1. methylated a-SiO<sub>2</sub> slab modeling SiOCH, bearing 2.8 Si-CH<sub>3</sub> groups and 1.4 OH groups per nm², reaction C-H* + RuO4 → C-(RuO4·H)* at a full inhibitor layer of methanesulfonic acid (bound by MeSO3H + OH* → CH3SO3* + H2O; 0.7 per nm²), 10 Pa gas pressure, 1.45 nm² cell: transition-state theory on ωB97M-V//r²SCAN+rVV10 (remark: not checked against measurements; one patch of a glass that a learned potential made; the product can fall back, so it assumes a further step that takes 1 s; the slab may have a lower form; with estimated vibrations) log10 of net reaction events per site per second at 150 °C, disregarding competing reactions -9.4, log10 of net reaction events per site per second at 250 °C, disregarding competing reactions -7.5, log10 of net reaction events per site per second at 350 °C, disregarding competing reactions -6.3
2. CuCl<sub>2</sub>(001), reaction Cu* + pyridine(g) → Cu(py)* (py = pyridine) at a top Cu atom (originally bonded to 4 Cl), simulation cell with a 1.67 nm² cross-section parallel to the surface: RPBE//r²SCAN+rVV10 (remark: not checked against measurements; a lower magnetic state may exist; a state may be metastable; its electronic state is in doubt) reaction energy of the ligand's uptake 0.25 eV
3. amorphous form of GaF<sub>3</sub>, reaction Ga* + F* + Sn(acac)2(g) → Ga(acac)* + SnF(acac)(g) at a top Ga atom (originally bonded to 5 F), simulation cell with a 1.39 nm² cross-section parallel to the surface: RPBE//r²SCAN+rVV10 (remark: not checked against measurements; one site of one small amorphous model) reaction energy of the ligand's uptake -0.86 eV
4. MnP-type NiSi(010) / S (7 atoms/nm²) / MnP-type NiSi(010) stack, stack given from the bottom upwards, close-packed rows aligned: r2SCAN (remark: an idealized interface) Q<sub>Bader</sub>/A of the S -8.1 e/nm²
5. an isolated pair of neutral Si and S atoms, lowest electronic state found, relative to the separate atoms: scalar-relativistic MP2 (remark: not checked against measurements; less sure, as one determinant describes the pair poorly) interatomic potential at 0.35 Å 1457.8 eV
6. amorphous HfO<sub>2</sub> with 6.7 OH per 100 Å² of surface, inhibitor layer of pyridine (bound by pyridine → pyridine*), cell footprint 1.19 nm²: HSE06-D3(BJ)//r²SCAN+rVV10 (remark: r2SCAN+rVV10 missed its lab check on layers' densities and losses; one more molecule would fit; one patch of a glass that a learned potential made; this layer may not form) θ<sub>sat</sub>, until sites run out or further molecules gain over 0.5 eV less than the first 0.8 molecules per nm²
7. dissociation of an isolated NbFCl<sub>3</sub> molecule into NbCl<sub>3</sub> and F⁻ upon capture of a free electron: B2GP-PLYP-D3(BJ)//ωB97X-D3(BJ) (remark: not checked against measurements) 0 K thermochemical limit for the reaction 2.24 eV
8. p(2×2)-O/Ir(111) (0.25 ML, fcc hollow), surface Ir atom (bonded to 9 Ir, and to O of the adsorbate; 1.2 Å below the adsorbate-free surface's top heavy atom) beside reacted AlMe2(OiPr) (split into C4H10AlO (on Ir and O) and CH3 (on O)), surface coverage 0.98 nm⁻²: RPBE ΔSCF on r²SCAN+rVV10 geometries (remark: its lab check passed, but had no case like this; other products may be lower) iridium 4f7/2 electron binding energy below the Fermi level after calibration against a single experimental peak 60.77 eV, Ir 4f7/2 binding energy shift relative to the substrate peak -0.04 eV
9. amorphous-phase InGaZnO<sub>4</sub>, O atom (of those within 4 Å) whose 1s level changes most at an O vacancy holding one H (charge +1): HSE06 on r²SCAN geometries (remark: such values missed their lab check; a learned potential made the glass; some sites aren't minima in HSE06; some sites include a lasting rearrangement of the glass) size of the quadrupole coupling C_Q of ¹⁷O (mean over the 4 sites where it's bonded to 1 In, 1 Ga and 2 Zn) 1.96 MHz, ¹⁷O C_Q magnitude (mean of the 3 sites with 1 In and 3 Zn neighbors) 2.59 MHz
10. gas-phase dissociative ionization e⁻ + Zr(NMe2)2(OH) → Zr(NMe2)2⁺ + OH + 2 e⁻: r²SCAN-D4//ωB97X-D3(BJ) (remark: not checked against measurements) 0 K thermochemical limit for the reaction 10.94 eV
11. monoclinic (P21/c) Hf0.5Zr0.5O2 with Ba on 6.25% of the cation sites and compensating vacancies on 3.12% of the O sites, stress-free, one quasi-random Hf15Zr15Ba2O62 cell: r²SCAN+rVV10 average clamped static dielectric constant 19.0, minimum principal value of the static relative permittivity tensor at fixed strain 15.8, middle principal static relative permittivity at fixed strain 20.5, largest eigenvalue of the static dielectric tensor at fixed strain 20.7
12. 180° domain wall on the (31-40) plane in wurtzite CuI, IDB* inversion domain boundary, kinks every 3½ unit cells, wall step by motion of these kinks, biaxial strain of -3% normal to the c axis: r²SCAN+rVV10 Cu mean bond length (domain interior) 2.562 Å, mean bond length of Cu at the wall 2.588 Å, average Cu bond length at the saddle point of domain-wall motion 2.582 Å
13. Ge (Fd-3m), under a constant hydrostatic tension of 2 GPa, in tension along [100], other stresses relaxed, stress and strain counted from the hydrostatic state: r2SCAN smallest germanium–germanium separation at maximum stress between atoms that were neighbours at zero strain 2.68 Å, d<sub>max</sub>(Ge–Ge) at peak stress over the neighbour pairs of the undeformed lattice 2.68 Å
14. pristine Cu(111), ordered monolayer of the sulfonic acid C6H6O3S (R-SO3H → RSO3* + ½ H2, R = phenyl), areal density 5.21 nm⁻², 2-molecule supercell: optB88-vdW on rev-vdW-DF2 geometries (remark: not checked against measurements; noisy by about 0.05 eV) bare-surface work function Φ<sub>0</sub> 5.08 eV
15. (2×1) phase of Cl-covered Si(001), neutral S atom on Si's site, cell cross-section 2.36 nm² parallel to the surface: rev-vdW-DF2//r²SCAN+rVV10 (remark: r2SCAN+rVV10 missed its lab check; includes a rearrangement of the surface) energy change on moving the atom from the ninth to the third layer, beneath a dimer row -0.26 eV
16. interstitial H near the interface of SiO2 on Si(111), 1.2 Å into the amorphous SiO2 from interface 2, bonded to 1 O at charge +1, bonded to 1 Si at charge -1: TASK (remark: one site in one model; the same calculation in HSE06 missed its lab check) energy of the +1/-1 charge transition level above the valence-band maximum of silicon 0.31 eV